Computed values

Within r2SCAN+U, BaSmCuO2(BO3) in P4bm is found to have a net magnetic moment excluding 4f moments of 0.00 μB per formula unit.